rev-vdW-DF2 gives CH3OH* dissociation to CH2OH* + H* on CO/Ir(111) with 7.8 CO species/nm² (1.03 nm² cell) (remark: the layer rearranges into a higher form than its reference, and a lower one may exist) a C–H distance in the transition state, breaking bond of 1.51 angstrom, an imaginary frequency of the transition state (magnitude, rigid slab) of 815 1/cm, a total net Bader charge of the adsorbed species in the TS geometry of 0.13 e and a ΔZPE‡ (forward) of -0.15 eV.